Calculated properties

Formula  Space group  Functional  Magnetic moment [μB per atom]
Ni2Sb3  R-3c  r²SCAN  0.00